DFT results

formula & space group & functional & E − E_1T [meV atom⁻¹] \\
\hline
SnS$_{2}$ (tin disulfide) & R$\bar{3}$m & PET-OMAD-S+D3(BJ) (machine-learned potential) & -0.24 \\